At the r2SCAN level, Sc4SbSeI4 (P2/m, no. 10) shows an incompressibility of 20 GPa. At the r2SCAN+U level, calcite-type CrBO3 shows an incompressibility of 214 GPa. At the r2SCAN level, GaB4N5 (P3, no. 143) shows an incompressibility of 311 GPa. According to r2SCAN+rVV10, Cu3In (I4/mmm) has an incompressibility of 135 GPa. According to r2SCAN+rVV10, Sc2SbTe (R-3m, no. 166) has an incompressibility of 70 GPa. According to r2SCAN+U, MoAcO3 (Pnma, no. 62) has an incompressibility of 167 GPa. According to r2SCAN, ZrHfZn2N4 (Pmc2_1, no. 26) has an incompressibility of 150 GPa. At the PBEsol level, Hf2NH2 (P-3m1, no. 164) shows an incompressibility of 206 GPa. At the r2SCAN level, Sc2SiBSe (P-6m2, no. 187) shows an incompressibility of 120 GPa. According to r2SCAN, WCu2Te4 (I-42m, no. 121) has an incompressibility of 19 GPa. According to r2SCAN+U, Ti2Mn7O18 (C2/m, no. 12) has an incompressibility of 180 GPa. At the r2SCAN level, Li8Ti3TaN8 (P-3m1) shows an incompressibility of 140 GPa. At the r2SCAN level, IrSi3As3 (Cm, no. 8) shows an incompressibility of 121 GPa. At the r2SCAN+U level, V7AlO16 (C2/c, no. 15) shows an incompressibility of 201 GPa. According to r2SCAN, Ti2ScNaO6 (C2/c, no. 15) has an incompressibility of 81 GPa. According to r2SCAN+U, VAlO4 (Cmcm, no. 63) has an incompressibility of 122 GPa. According to r2SCAN, Al20Si4P15 (Pmma, no. 51) has an incompressibility of 88 GPa. According to r2SCAN, MgSiSe3 (Cm, no. 8) has an incompressibility of 29 GPa. At the r2SCAN level, KAuAl2Te3Se (I41/acd) shows an incompressibility of 25 GPa. At the r2SCAN+U level, Ga2ScCu3O6 (C2/m, no. 12) shows an incompressibility of 161 GPa. According to r2SCAN, AlInMgS4 (Imma, no. 74) has an incompressibility of 83 GPa. At the r2SCAN level, MgSi7C7 (P3m1, no. 156) shows an incompressibility of 203 GPa. According to r2SCAN+rVV10, Te3S (P3_121, no. 152) has an incompressibility of 23 GPa. At the r2SCAN level, Sc4MgNa2Si8O24 (C2/m, no. 12) shows an incompressibility of 81 GPa.